Simulation summary

Q: What does rev-vdW-DF2 give for a free-standing 2D crystal of Sn2SSe (No. 26) (3L) (remark: doubtful)?
A: The E_vac − E_CBM is 3.89 eV.

Task: estimate the GGA-PBE result for the (010) Sb4SeTe5 surface (No. 8) (d_slab = 4.2 Å).
Answer: E_vac − E_CBM 3.52 eV

Task: estimate the GGA-PBEsol result for the (11-20) surface of Ga3AlN4 (P3m1) (7.9 Å film).
Answer: E_vac − E_CBM 3.89 eV

Task: estimate the GGA-PBEsol result for the (110) cristobalite-like GeSe2 surface (No. 122) (d_slab = 8.1 Å).
Answer: E_vac − E_CBM 4.58 eV

Q: What does GGA-PBE give for the (100) Mg2SnSiN4 surface (No. 82) (d_slab = 9.5 Å)?
A: The E_vac − E_CBM is 5.30 eV.

Task: estimate the HSE06@PBE result for the (0001) surface plane of low quartz (SiO2) (d_slab = 7.4 Å).
Answer: E_vac − E_CBM 4.53 eV
In experiments on SiO2 (amorphous), the electron affinity is 0.9 eV (298 K).

Task: estimate the PW91 result for the (11-20) MgZn2S2Se surface (No. 156) (d_slab = 5.9 Å).
Answer: E_vac − E_CBM 3.16 eV

Q: What does LDA give for a sheet of TiSnSe4 (P21/m) (1 layer)?
A: The E_vac − E_CBM is 5.59 eV.

Q: What does HSE06@PBE give for a free-standing 2D crystal of Mo2S3Se (No. 6) (1-layer-thick film)?
A: The E_vac − E_CBM is 3.62 eV.

Task: estimate the r²SCAN result for the (11-20) CaCdGeP2 surface (No. 186) (d_slab = 5.9 Å).
Answer: E_vac − E_CBM 4.74 eV

Q: What does PBEsol+D3 give for the (010) orthorhombic BaCl2 surface (d_slab = 4.7 Å)?
A: The E_vac − E_CBM is 2.29 eV.

Task: estimate the rev-vdW-DF2 result for the (0001) surface of α-Ga2O3 (R-3c) (6.7 Å film).
Answer: E_vac − E_CBM 4.35 eV
In the lab, Ga2O3 (C2/m) shows an electron affinity of 4 eV (approximate).

Q: What does r²SCAN give for the (110) beta-HgS surface (No. 216) (d_slab = 4.2 Å)?
A: The E_vac − E_CBM is 4.28 eV.

Task: estimate the GGA-PBEsol result for the (100) surface of KAlF4 (I-4m2) (14.6 Å film).
Answer: E_vac − E_CBM 2.59 eV

Task: estimate the PBE+D3 result for a free-standing 2D crystal of SnSSe (No. 156) (1-layer-thick film) (remark: doubtful).
Answer: E_vac − E_CBM 5.08 eV

Q: What does GGA-PBE give for the (110) zinc blende SiGe surface (H-capped slab of thickness 9.9 Å)?
A: The E_vac − E_CBM is 3.44 eV.

Task: estimate the GGA-PBEsol result for the (001) surface of PbCrO4 (P21/c) (10.4 Å film) (remark: doubtful).
Answer: E_vac − E_CBM 5.55 eV

Q: What does r²SCAN give for a sheet of InSb3Te6 (remark: doubtful)?
A: The E_vac − E_CBM is 4.57 eV.

Task: estimate the vdW-DF-C09 result for a free-standing 2D crystal of SnGeBi4Te8 (No. 12) (2L).
Answer: E_vac − E_CBM 4.49 eV

Q: What does GGA-PBEsol give for the (010) Y2HfGeO7 surface (No. 8) (d_slab = 4.6 Å)?
A: The E_vac − E_CBM is 1.74 eV.

Q: What does r²SCAN give for the (11-20) surface of CdHgTe2 (P3m1) (4.6 Å film)?
A: The E_vac − E_CBM is 3.38 eV.

Task: estimate the WC result for the (10-10) surface plane of cadmoselite (CdSe) (d_slab = 3.8 Å).
Answer: E_vac − E_CBM 3.77 eV
Experimentally, CdSe (hexagonal, P63mc) has an electron affinity of 4.95 eV.

Q: What does PBE+D3(BJ) give for the (11-20) CaFCl surface (No. 194) (d_slab = 7.8 Å)?
A: The E_vac − E_CBM is 1.80 eV.

Q: What does PBE+D3(BJ) give for the (110) zinc blende SnGe surface (H-capped slab of thickness 4.3 Å)?
A: The E_vac − E_CBM is 3.35 eV.

Task: estimate the GGA-PBE result for the (11-20) Cs2FI surface (No. 166) (d_slab = 9.6 Å).
Answer: E_vac − E_CBM 1.71 eV

Task: estimate the SCAN result for a free-standing 2D crystal of SnGeSe2 (No. 26) (2L) (remark: doubtful).
Answer: E_vac − E_CBM 4.00 eV

Q: What does GGA-PBE give for the (111) surface of diamond-cubic Ge (Fd-3m) (13.3 Å film, hydrogen-capped)?
A: The E_vac − E_CBM is 4.21 eV.

Q: What does PBE0@PBE give for a (110) film of ZnSe (about 8 Å thick, with O for the outermost Se)?
A: The E_vac − E_CBM is 4.32 eV.

Q: What does PW91 give for the (010) surface of Sc2TiSiO7 (Cm) (8.7 Å film)?
A: The E_vac − E_CBM is 2.31 eV.

Task: estimate the GGA-PBE result for the (110) surface of HfZrO4 (I41/a) (7.1 Å film).
Answer: E_vac − E_CBM 2.13 eV

Task: estimate the PBE+D4 result for the (10-10) surface of wurtzite ZnTe (P63mc) (7.4 Å film).
Answer: E_vac − E_CBM 3.29 eV
As measured, ZnTe (zincblende, F-43m) has an electron affinity of 3.53 eV.

Task: estimate the GGA-PBE result for the (100) Na6PbO5 surface (No. 107) (d_slab = 7.8 Å).
Answer: E_vac − E_CBM 3.54 eV